r2SCAN+rVV10 run on monoclinic Mo₅NiP₂ (C2) finished: ΔHf = -0.32 eV atom⁻¹
r2SCAN meta-GGA run on monoclinic K₃Mg₃Mn₂Zn₇SbP₈ (Cm) finished: mean atomic volume = 21.4 Å3/atom
r2SCAN+rVV10 run on monoclinic GeWO₅ (P2₁/c) finished: magnetic moment per atom = 0.00 Bohr magnetons per atom
r2SCAN+U run on rhombohedral BaLaCoRuO₆ (R3) finished: mean atomic volume = 12.7 Å3/atom
r2SCAN meta-GGA run on tetragonal Li₃Fe₄As₄ (P4mm) finished: largest atom-resolved magnetic moment = 2.76 μ_B, magnetization = 0.00 T, abs(P(EF)) = 0.00 %, energetic preference for ferromagnetism over the lowest-lying alternative ordering = -181 meV per magnetic atom
r2SCAN meta-GGA run on Al2B5 (P21/m) finished: magnetic moment per atom = 0.00 Bohr magnetons per atom
r2SCAN+U run on Mg4W2O9 (C2/c) finished: ΔHf = -2.62 eV atom⁻¹
r2SCAN+rVV10 run on tetragonal Y₂Sc₂ZrP₃ (I4̄m2) finished: magnetic moment per atom = 0.00 Bohr magnetons per atom